Simulation summary

Compound  Space group  System  Functional  Remark  ΔE_sub [eV]
Pb2CdS3  P-3m1  bromine-for-sulfur substitution (next to 3 Cd and 3 Pb), 1 of 27 replaced  MS0  doubtful: it includes the strain energy of another functional's geometry  0.4